| formula | case | functional | remark | result |
|---|---|---|---|---|
| Al(CH2CHCH2)(C2H5)(a) → Al(CH2CHCH2)(a) + C2H5(a) at the Al-terminated Ni2Al3(10-11) surface | - | harmonic transition-state theory on RPBE//rev-vdW-DF2 | the saddle has no imaginary mode on a rigid slab; the barrier may be too low, as DFT didn't follow the whole path | log10 of the forward rate constant in s⁻¹ at 200 °C 5.7; log10 of the forward rate constant in s⁻¹ at 300 °C 7.2; log10 of the forward rate constant in s⁻¹ at 400 °C 8.2; base-10 logarithm of the per-site reverse rate constant in s⁻¹ at 300 °C and unit coverages 5.3 |
| reaction Hf(CH3)2Cp2* → Hf(CH3)Cp2* + CH3* on Hf/N-terminated HfN(100) | - | harmonic transition-state theory on r2SCAN+rVV10//rev-vdW-DF2 | the same calculation in rev-vdW-DF2 missed its lab check on barriers; an adsorbed state has a lower form, perhaps behind a barrier | log10 of the forward rate constant in s⁻¹ at 200 °C 6.0; log10 of the forward rate constant in s⁻¹ at 300 °C 7.0; log10 of the forward rate constant in s⁻¹ at 400 °C 7.7 |
| surface reaction MoCl4* + SiCl3* → MoCl3* + SiCl4* on the mixed Mo/Si-terminated (110) surface of tetragonal MoSi2 | - | harmonic transition-state theory on optB88-vdW//rev-vdW-DF2 | the same calculation in rev-vdW-DF2 missed its lab check on barriers | log10 of the site-normalized forward rate constant in s⁻¹ at unit coverages, 200 °C 3.2; log10 of the site-normalized forward rate constant in s⁻¹ at unit coverages, 300 °C 5.0; log10 of the site-normalized forward rate constant in s⁻¹ at unit coverages, 400 °C 6.3; base-10 logarithm of the per-site reverse rate constant in s⁻¹ at 300 °C and unit coverages 11.0 |
| reaction of adsorbed Si2H6 with adsorbed Cl to form adsorbed SiH3SiH2 and HCl on the Si-terminated (210) surface of TiSi (lattice constants b < c < a) | - | harmonic transition-state theory on rev-vdW-DF2 | this method missed its lab check on barriers; an adsorbate has partly split; only an estimate, as no saddle converged | log10 of the site-normalized forward rate constant in s⁻¹ at unit coverages, 200 °C 0.9; log10 of the site-normalized forward rate constant in s⁻¹ at unit coverages, 300 °C 3.0; log10 of the site-normalized forward rate constant in s⁻¹ at unit coverages, 400 °C 4.4 |
| the reaction IrCl(CO)* → IrCl* + CO* on Si-terminated IrSi(011) (axes b < a < c) precovered with 2.5 Cl per nm² | 1.57 nm² cell | harmonic transition-state theory on r2SCAN+rVV10//rev-vdW-DF2 | the same calculation in rev-vdW-DF2 missed its lab check on clean surfaces' barriers; an adsorbed state may be short-lived | log10 of the forward rate constant in s⁻¹ at 200 °C 0.7; log10 of the forward rate constant in s⁻¹ at 300 °C 2.8; log10 of the forward rate constant in s⁻¹ at 400 °C 4.3 |
| the reaction Al(C2H5)3Cl* → Al(C2H5)2Cl* + C2H5* on Al-terminated D023-ZrAl3(110) | - | harmonic transition-state theory on RPBE//rev-vdW-DF2 | - | log10 of the forward rate constant in s⁻¹ at 200 °C 7.5; log10 of the forward rate constant in s⁻¹ at 300 °C 8.5; log10 of the forward rate constant in s⁻¹ at 400 °C 9.2; base-10 logarithm of the per-site reverse rate constant in s⁻¹ at 300 °C and unit coverages 5.2 |
| the reaction Ta(CH3OH)(CH3O)2(NH2)* → Ta(CH3O)2(NH2)* + CH3OH* on N-terminated ε-TaN(10-11) | - | harmonic transition-state theory on rev-vdW-DF2 | this method missed its lab check on barriers | log10 of the forward rate constant in s⁻¹ at 200 °C 11.8; log10 of the forward rate constant in s⁻¹ at 300 °C 12.4; log10 of the forward rate constant in s⁻¹ at 400 °C 12.9; base-10 logarithm of the per-site reverse rate constant in s⁻¹ at 300 °C and unit coverages 5.0 |
| reaction Rh(Me-amd)(CO)2* → Rh(CH3NC(CH3)NCH2)(CO)2* + H* on Rh(111) | Me-amd: N,N'-dimethylacetamidinate | harmonic transition-state theory on rev-vdW-DF2 | this method missed its lab check on barriers; a ligand is bound by another atom than usual | log10 of the forward rate constant in s⁻¹ at 200 °C 8.0; log10 of the forward rate constant in s⁻¹ at 300 °C 9.0; log10 of the forward rate constant in s⁻¹ at 400 °C 9.8 |
| SiClCH3* → SiCH3* + Cl* on the Si-terminated Mo5Si3(110) surface | - | harmonic transition-state theory on optB88-vdW//rev-vdW-DF2 | the same calculation in rev-vdW-DF2 missed its lab check on barriers | log10 of the forward rate constant in s⁻¹ at 200 °C 4.8; log10 of the forward rate constant in s⁻¹ at 300 °C 6.2; log10 of the forward rate constant in s⁻¹ at 400 °C 7.2; base-10 logarithm of the per-site reverse rate constant in s⁻¹ at 300 °C and unit coverages 3.3 |
| the reaction CH3C(CH2)NH2* → CH3C(CH)NH2* + H* on Pt(111) | - | harmonic transition-state theory on optB88-vdW//rev-vdW-DF2 | the same calculation in rev-vdW-DF2 missed its lab check on barriers | log10 of the forward rate constant in s⁻¹ at 200 °C 3.8; log10 of the forward rate constant in s⁻¹ at 300 °C 5.4; log10 of the forward rate constant in s⁻¹ at 400 °C 6.6; base-10 logarithm of the per-site reverse rate constant in s⁻¹ at 300 °C and unit coverages 6.3; reactive sticking coefficient at 300 °C (log10) 0.0 |
| the reaction Ti(CH3CH(CH3)O)* → Ti(CH3C(CH3)O)* + H* on Si/Ti-terminated Ti5Si3(0001) | - | harmonic transition-state theory on rev-vdW-DF2 | this method missed its lab check on barriers; the program warned about an electronic state | log10 of the forward rate constant in s⁻¹ at 200 °C 10.6; log10 of the forward rate constant in s⁻¹ at 300 °C 11.0; log10 of the forward rate constant in s⁻¹ at 400 °C 11.3; base-10 logarithm of the per-site reverse rate constant in s⁻¹ at 300 °C and unit coverages 1.2 |
| surface step SiH2OC(CH3)(CHC(CH3)(O))* → acac* + SiH2* on the Co/Si-terminated CoSi2(110) surface | acac: acetylacetonate | harmonic transition-state theory on r2SCAN+rVV10//rev-vdW-DF2 | the same calculation in rev-vdW-DF2 missed its lab check on barriers | log10 of the forward rate constant in s⁻¹ at 200 °C 1.8; log10 of the forward rate constant in s⁻¹ at 300 °C 3.9; log10 of the forward rate constant in s⁻¹ at 400 °C 5.4; base-10 logarithm of the per-site reverse rate constant in s⁻¹ at 300 °C and unit coverages 6.2 |
| HCHO* → HCO* + H* step on iridium(111) carrying 2.5 preadsorbed N,N'-dimethylacetamidinate (Me-amd) ligands per nm² | 1.61 nm² cell, Me-amd: N,N'-dimethylacetamidinate | harmonic transition-state theory on r2SCAN+rVV10//rev-vdW-DF2 | the same calculation in rev-vdW-DF2 missed its lab check on clean surfaces' barriers | log10 of the forward rate constant in s⁻¹ at 200 °C 11.9; log10 of the forward rate constant in s⁻¹ at 300 °C 12.0; log10 of the forward rate constant in s⁻¹ at 400 °C 12.1; base-10 logarithm of the per-site reverse rate constant in s⁻¹ at 300 °C and unit coverages 5.2 |
| NiCl2* dissociation into NiCl* and Cl* on Si-terminated NiSi2(111) with 15.6 preadsorbed Ni atoms per nm² | A = 1.15 nm² | harmonic transition-state theory on optB88-vdW//rev-vdW-DF2 | the same calculation in rev-vdW-DF2 missed its lab check on clean surfaces' barriers | log10 of the forward rate constant in s⁻¹ at 200 °C 8.1; log10 of the forward rate constant in s⁻¹ at 300 °C 8.8; log10 of the forward rate constant in s⁻¹ at 400 °C 9.4; base-10 logarithm of the per-site reverse rate constant in s⁻¹ at 300 °C and unit coverages 11.3; reactive sticking coefficient at 300 °C (log10) 0.0 |
| reaction Ru(Me-amd)2(CO)2* + O* → Ru(CH3NC(CH3)NCH2)(Me-amd)(CO)2* + OH* on Ru(10-15) precovered with 5.9 O per nm² | 1.69 nm² cell, Me-amd: N,N'-dimethylacetamidinate | harmonic transition-state theory on rev-vdW-DF2 | this method missed its lab check on clean surfaces' barriers; the layer rearranges into a higher form than its reference, and a lower one may exist; the search may have missed a lower arrangement of the layer; may be too fast, as any rise to the separated fragments isn't counted | log10 of the site-normalized forward rate constant in s⁻¹ at unit coverages, 200 °C -4.1; log10 of the site-normalized forward rate constant in s⁻¹ at unit coverages, 300 °C -1.1; log10 of the site-normalized forward rate constant in s⁻¹ at unit coverages, 400 °C 1.0 |
| Mo(C6H6)2* → Mo(cyclo[CCHCHCHCHCH])(C6H6)* + H* on CO-precovered Mo(321) (6.6 CO/nm²) | A = 1.67 nm² | harmonic transition-state theory on rev-vdW-DF2 | this method missed its lab check on clean surfaces' barriers; a bond is so stretched that an adsorbate may be little more than its pieces; may be too fast, as any rise to the separated fragments isn't counted | log10 of the forward rate constant in s⁻¹ at 200 °C 6.7; log10 of the forward rate constant in s⁻¹ at 300 °C 7.9; log10 of the forward rate constant in s⁻¹ at 400 °C 8.8 |